Within PBEsol on r2SCAN geometries, vacancy-mediated aluminum diffusion in NiSi₂ (Fm3̄m) (substitutional on the Si site, paired with V_Si) (remark: the same calculation in r2SCAN missed its lab check; an upper bound) is found to have a Q at fixed vacancy concentration of 1.35 eV. Within harmonic transition-state theory on optB88-vdW//rev-vdW-DF2, CH₃CH₂CH₂CH₂(ads) → CH₃CH₂CH₂CH(ads) + H(ads) on the Rh(100) surface (remark: the same calculation in rev-vdW-DF2 missed its lab check on barriers) is found to have a 200 °C forward rate constant, log10(k/s⁻¹) of 9.9, a 300 °C forward rate constant, log10(k/s⁻¹) of 10.5, a 400 °C forward rate constant, log10(k/s⁻¹) of 10.9 and a log10 of the site-normalized backward rate constant in s⁻¹ at unit coverages, 300 °C of 8.1. The hafnium–hydrogen complex (Hf_Y–Hᵢ) in cubic Y₂O₃ (charge -1, spin 1/2, on the Y site with 6 O at a mean 2.28 Å, about C1 symmetry, nucleus: O with 4 Y at 2.21 to 2.30 Å, 2.25 Å from the atom with the most spin) was studied in r2SCAN on HSE06 geometries (remark: in a test radical the isotropic part was over 25% off the all-electron value), where its ¹⁷O A_iso equals -16.7 MHz and its anisotropic ¹⁷O hyperfine coupling constant b (A∥ = a + 2b) equals -3.75 MHz. A Ga atom (bonded to 4 O; 2.71 Å from the defect) at interstitial H (charge -1; as a hydroxyl; nearest metals Ga at 2.5 Å, Zn at 2.5 Å, Ga at 2.5 Å, Ga at 2.7 Å and Ga at 2.8 Å) in amorphous Ga-Zn oxide (Ga:Zn = 2:1) was studied in HSE06 on r2SCAN geometries (remark: such values missed their lab check; a learned potential made the glass; metals trap two of the electrons), where its C_Q(⁷¹Ga) equals -14.5 MHz. An O atom (bonded to 2 Ga and 1 Zn; to 2 Ga and 2 Zn without the defect; 2.03 Å from the defect) at an O vacancy (charge +2; the missing O was bonded to 2 Ga and 1 Zn; nearest metals Zn at 1.6 Å, Ga at 2.2 Å, Ga at 2.6 Å, Zn at 3.2 Å and Ga at 3.3 Å) in amorphous Ga-Zn-O with Ga:Zn = 1:1 was studied in LAK on r2SCAN geometries (remark: such values missed their lab check; a learned potential made the glass; includes a lasting rearrangement of the glass), where its nuclear quadrupole coupling constant C_Q of ¹⁷O equals 5.37 MHz. Within r2SCAN, an In atom (bonded to 6 O; 3.93 Å from the defect) at an O vacancy holding one H (charge -1; as H on metal; the missing O was bonded to 2 In and 2 Zn; nearest metals Zn at 2.0 Å, In at 2.0 Å, Zn at 2.2 Å, In at 2.4 Å and Zn at 3.1 Å) in amorphous In-Ga-Zn oxide (In:Ga:Zn = 5:1:6) (remark: not checked against measurements; a learned potential made the glass; it may ionize in a larger cell; metals trap two of the electrons, and in HSE06 such forms are almost never as stable as charge +1; without the cell's charged background, about 0.2 eV higher per unit of positive charge; with the core hole its sign may differ) is found to have an In 1s XPS binding energy shift (initial-state approximation) referenced to the mean of all In sites in the defect-free film of -0.55 eV and an initial-state In 1s core-level shift (CLS) from the same atom's binding energy in the pristine structure of 0.01 eV. the decomposition of Si₃H₈* to SiH₃SiH₂SiH₂* + H* over silicon-terminated tetragonal WSi₂(112) with preadsorbed tungsten (18.5 atoms/nm²) (A = 1.24 nm²) was studied in r2SCAN+rVV10//rev-vdW-DF2 (remark: the same calculation in rev-vdW-DF2 missed its lab check on clean surfaces' barriers; the layer is metastable; no saddle, as the path falls straight to the products; a reactant or product has no intact minimum; further bonds break past the saddle), where its E_max of the proposed path vs. gas-phase reactant equals -7.77 eV. Within ωB97M-V//ωB97X-D3(BJ), the gas-phase ion-pair formation e⁻ + CoCp(vtms) → CoCp⁻ + SiMe3(vinyl)⁺ + e⁻ (vtms: vinyltrimethylsilane) (remark: not checked against measurements; a structure keeps a stray imaginary mode) is found to have a thermochemical threshold at 0 K of 10.30 eV.